Computed values

[HSE06] PbTe3 (P4/nmm), (100) surface, 6.7 Å film (remark: doubtful): WF = 4.86 eV
[r2SCAN] B₃N₂P (I-4m2, No. 119), (100) face, 4.2 Å film: WF = 5.15 eV